At the HSE06 level, Ce-site Y (Y_Ce) in fluorite CeO₂ shows a shortest Y–O bond length, q = -1 of 2.39 Å and an off-center displacement of Y (charge state -1) of 0.00 Å.